Within r²SCAN, Zr at the Σ9 (221)[1-10] symmetric tilt grain boundary in fcc Cu (most stable site, one solute atom per 0.77 nm²) is found to have a shortest Zr–Cu interatomic distance involving the solute of 2.50 Å, a Bader charge of the Zr solute of 1.61 e and a Zr solute Voronoi volume of 14.5 Å³.